At the DFT-r2SCAN level, an Ar interstitial in cubic Ni3Si (Pm-3m) (another low site, Ar takes a site of Si and pushes that atom out, Ar next to 10 Ni and 2 Si, host Si displaced off the lattice sites, 0.53 Å from the nearest ideal Si site) shows an energy quantum of the softest of the three localised argon vibrations with the host held fixed of 24 meV, an Ar vibrational energy ħω (middle of three modes, frozen host lattice) of 25 meV and a highest of the three localised-mode energies of argon (frozen host) of 35 meV.